First-principles data

Compound	Space group	Theory	Result
hexagonal cesium silver telluride (Cs3AgTe)	P6_3/mmc, #194	HSE	calculated least direct gap 2.06 eV
monoclinic beryllium phosphorus nitride	P2_1/m, #11	GGA-PBE	calculated least direct gap 2.86 eV
tetragonal lanthanum beryllium hydride (LaBe2H7)	P4_12_12, #92	HSE	calculated least direct gap 3.18 eV
orthorhombic barium lutetium oxide (BaLu2O4)	Cmcm, #63	HSE	calculated least direct gap 4.44 eV
orthorhombic RaAgSeF	Cmme, #67	HSE	calculated least direct gap 2.91 eV; density 6.99 g/cm³; energy above competing phases 30 meV/atom
cubic magnesium palladium oxide (MgPd3O4)	P-43n, #218	HSE	calculated least direct gap 0.82 eV
AgHgCl3	R3c	r2SCAN+rVV10	calculated least direct gap 0.65 eV
Ti2N2BrCl	Pmm2	HSE	calculated least direct gap 1.60 eV